r²SCAN run on BaSi2 (P-3m1), on the lattice of CaSi2 (remark: doubtful) finished: ħω_p,ab = 5.005 eV